Computed values

beta-Si3N4 (P63/m), interstitial Si, net spin 1 μB at charge +1 and 0 μB at charge 0; DD-r2SCAN (remark: the spin is unsure); ΔQ in the one-dimensional configuration coordinate diagram (+1/0): 3.41 amu^½ Å; largest atom displacement on changing charge state, +1/0: 0.47 Å
monoclinic hafnium oxide (P21/c, #14), Mo interstitial defect, total magnetization (μB): 1 for q = +3, 2 for q = +2, metastable minimum for q = +3; r²SCAN; ΔQ in the one-dimensional configuration coordinate diagram (+3/+2): 1.92 amu^½ Å; largest atom displacement on changing charge state, +3/+2: 0.10 Å